Computed values

crystal; symmetry; method; remark; result
monoclinic ordered Ga0.5Al0.5As; Cm, No. 8; SevenNet-0 (machine-learned potential); -; V/N 23.7 A^3/atom
Cd3Hg3Se2Te4; Cm; optB88-vdW; doubtful: it includes the strain energy of another functional's geometry; ΔH_f -0.26 eV atom⁻¹